Task: estimate the r2SCAN meta-GGA result for Ga4Mg2La3 (#12).
Answer: average Bader charge of La 1.32 e, average Bader charge of Mg 1.34 e and average Bader charge of Ga -1.66 e

Task: estimate the r2SCAN+rVV10 result for Ba8AsN2 (#12).
Answer: average Bader charge of Ba 0.71 e, average Bader charge of As -1.91 e and average Bader charge of N -1.88 e

Task: estimate the r2SCAN meta-GGA result for Zn13K (#226).
Answer: average Bader charge of K 0.74 e and average Bader charge of Zn -0.06 e

Task: estimate the r2SCAN+rVV10 result for Tl5FrI6 (#12).
Answer: average Bader charge of Fr 0.81 e, average Bader charge of Tl 0.59 e and average Bader charge of I -0.63 e

Task: estimate the r2SCAN meta-GGA result for Sn2Ti8Te (#12).
Answer: average Bader charge of Ti 0.54 e, average Bader charge of Sn -1.48 e and average Bader charge of Te -1.39 e

Task: estimate the r2SCAN meta-GGA result for CeMgAg (P-62m).
Answer: average Bader charge of Ce 1.23 e, average Bader charge of Mg 1.11 e and average Bader charge of Ag -2.34 e

Task: estimate the r2SCAN meta-GGA result for Pd2Ir2La3Si4 (#71).
Answer: average Bader charge of La 1.58 e, average Bader charge of Ir -1.43 e, average Bader charge of Pd -1.07 e and average Bader charge of Si 0.06 e

Task: estimate the r2SCAN+U result for HfCoSr2O6 (#225).
Answer: average Bader charge of Sr 1.63 e, average Bader charge of Co 1.75 e, average Bader charge of Hf 2.62 e and average Bader charge of O -1.27 e

Task: estimate the r2SCAN meta-GGA result for AgCuSr2P2 (#187).
Answer: average Bader charge of Sr 1.44 e, average Bader charge of Cu -0.04 e, average Bader charge of Ag -0.24 e and average Bader charge of P -1.30 e

Q: What does r2SCAN meta-GGA give for BiAg5S4 (#59)?
A: The average Bader charge of Ag is 0.38 e, the average Bader charge of Bi is 1.22 e and the average Bader charge of S is -0.78 e.

Q: What does r2SCAN+rVV10 give for TlLiTeSe3 (#63)?
A: The average Bader charge of Li is 0.87 e, the average Bader charge of Tl is 0.55 e, the average Bader charge of Te is 0.83 e and the average Bader charge of Se is -0.75 e.

Task: estimate the r2SCAN meta-GGA result for Rh3Sr4O10 (#139).
Answer: average Bader charge of Sr 1.62 e, average Bader charge of Rh 1.65 e and average Bader charge of O -1.14 e

Task: estimate the r2SCAN+rVV10 result for Ca3GeAs4 (#62).
Answer: average Bader charge of Ca 1.44 e, average Bader charge of Ge 0.36 e and average Bader charge of As -1.17 e

Task: estimate the r2SCAN+rVV10 result for C5H6O4 (P-1).
Answer: average Bader charge of C 0.66 e, average Bader charge of H 0.27 e and average Bader charge of O -1.23 e

Task: estimate the r2SCAN meta-GGA result for TiZr5N6 (#12).
Answer: average Bader charge of Zr 2.00 e, average Bader charge of Ti 1.75 e and average Bader charge of N -1.96 e

Q: What does r2SCAN meta-GGA give for PtMg2BaSi (#107)?
A: The average Bader charge of Ba is 1.24 e, the average Bader charge of Mg is 1.48 e, the average Bader charge of Pt is -2.40 e and the average Bader charge of Si is -1.80 e.

Task: estimate the r2SCAN meta-GGA result for RuLuCa2O6 (#14).
Answer: average Bader charge of Ca 1.60 e, average Bader charge of Lu 2.17 e, average Bader charge of Ru 2.15 e and average Bader charge of O -1.25 e

Task: estimate the r2SCAN+U result for Rb2Cu3NiF12 (C2).
Answer: average Bader charge of Rb 0.94 e, average Bader charge of Cu 1.67 e, average Bader charge of Ni 1.54 e and average Bader charge of F -0.70 e

Q: What does r2SCAN+U give for PuRb2CsCl5 (#71)?
A: The average Bader charge of Cs is 0.90 e, the average Bader charge of Rb is 0.87 e, the average Bader charge of Pu is 1.56 e and the average Bader charge of Cl is -0.84 e.

Q: What does r2SCAN+rVV10 give for Sn2SiS4 (#14)?
A: The average Bader charge of Sn is 1.11 e, the average Bader charge of Si is 2.70 e and the average Bader charge of S is -1.23 e.

Q: What does r2SCAN meta-GGA give for SnZnCaF6 (#149)?
A: The average Bader charge of Ca is 1.67 e, the average Bader charge of Zn is 1.51 e, the average Bader charge of Sn is 1.69 e and the average Bader charge of F is -0.81 e.

Task: estimate the r2SCAN+rVV10 result for In6I3BrCl2 (#12).
Answer: average Bader charge of In 0.65 e, average Bader charge of I -0.58 e, average Bader charge of Br -0.70 e and average Bader charge of Cl -0.74 e

Q: What does r2SCAN meta-GGA give for NbSr2N3 (#36)?
A: The average Bader charge of Sr is 1.48 e, the average Bader charge of Nb is 2.27 e and the average Bader charge of N is -1.75 e.

Task: estimate the r2SCAN+rVV10 result for C15H10AgN5O4 (P21).
Answer: average Bader charge of Ag 0.76 e, average Bader charge of C 0.33 e, average Bader charge of O -0.74 e, average Bader charge of N -0.89 e and average Bader charge of H 0.17 e

Q: What does r2SCAN meta-GGA give for Zn3Au6Sr (#14)?
A: The average Bader charge of Sr is 1.46 e, the average Bader charge of Au is -0.50 e and the average Bader charge of Zn is 0.51 e.

Task: estimate the r2SCAN meta-GGA result for BiBa2O4 (#139).
Answer: average Bader charge of Ba 1.56 e, average Bader charge of Bi 2.18 e and average Bader charge of O -1.32 e

Q: What does r2SCAN meta-GGA give for KSnCO7P (#4)?
A: The average Bader charge of K is 0.91 e, the average Bader charge of Sn is 2.69 e, the average Bader charge of C is 2.31 e, the average Bader charge of P is 3.91 e and the average Bader charge of O is -1.40 e.

Q: What does r2SCAN meta-GGA give for Y2Zn5Al3 (Ibam)?
A: The average Bader charge of Y is 1.64 e, the average Bader charge of Zn is -1.10 e and the average Bader charge of Al is 0.74 e.

Q: What does r2SCAN meta-GGA give for Pr4C2Cl5 (#71)?
A: The average Bader charge of Pr is 1.74 e, the average Bader charge of C is -1.42 e and the average Bader charge of Cl is -0.82 e.

Q: What does r2SCAN meta-GGA give for InRhHf (#189)?
A: The average Bader charge of Hf is 1.59 e, the average Bader charge of Rh is -1.51 e and the average Bader charge of In is -0.07 e.

Task: estimate the r2SCAN+rVV10 result for C6H4BrNO3 (P21/c).
Answer: average Bader charge of C 0.21 e, average Bader charge of H 0.15 e, average Bader charge of O -0.74 e, average Bader charge of N 0.25 e and average Bader charge of Br 0.08 e

Q: What does r2SCAN+U give for Cu3SnO4 (I-42m)?
A: The average Bader charge of Cu is 0.84 e, the average Bader charge of Sn is 2.33 e and the average Bader charge of O is -1.21 e.